Task: estimate the r²SCAN result for the (001) face of PrCo2Ge2 (I4/mmm) (no spin).
Answer: γ_surf 1.4 J m⁻²

Task: estimate the r²SCAN result for the (0001) surface of NiGeO3 (R-3).
Answer: γ_surf 1.0 J m⁻²

Task: estimate the r²SCAN+rVV10 result for the (10-11) face of hcp magnesium.
Answer: γ_surf 0.8 J m⁻²
Measurements on Mg (P63/mmc) find a mean surface energy of 0.79 J/m².

Task: estimate the r²SCAN result for the (201) face of KAu2Sn (Pnma).
Answer: γ_surf 0.4 J m⁻²

Q: What does r²SCAN give for the (001) face of low-temperature LaIr2Si2?
A: The γ_surf is 1.4 J m⁻².

Q: What does r²SCAN give for the (20-21) face of Ti2GaC MAX phase?
A: The γ_surf is 2.1 J m⁻².

Task: estimate the r²SCAN result for the (11-20) face of Ca2YSbO6 (R-3).
Answer: γ_surf 1.3 J m⁻²

Q: What does r²SCAN give for the (110) face of ScCu2 (I4/mmm)?
A: The γ_surf is 1.4 J m⁻².